Simulation summary

According to r²SCAN, an O atom (bonded to 1 Ga and 3 Zn; 3.17 Å from the defect) at an O vacancy (charge +2; the missing O was bonded to 3 In and 1 Zn; nearest metals Zn at 1.7 Å, In at 2.2 Å, In at 2.3 Å, Ga at 3.1 Å and Ga at 3.3 Å) in am-InGaZnO4 (remark: such values missed their lab check; a learned potential made the glass; includes a lasting rearrangement of the glass) has a ¹⁷O QCC (C_Q) of -3.19 MHz and an asymmetry ηQ of the quadrupole coupling tensor of 0.81.